Computed values

| Compound | System | Method | Remark | E_tot − E_tot(AbC AcB stacking) [meV per unit cell] | Vertical distance between the nearest atomic planes of adjacent layers [Å] |
|---|---|---|---|---|---|
| anti-aligned HfS2 bilayer with a lateral offset midway between those of AbC AcB and AbC BaC stacking | at +2% biaxial strain, sites lettered from the bottom, anions in capitals | DFT-LDA | not checked against measurements | 10.93 | 2.990 |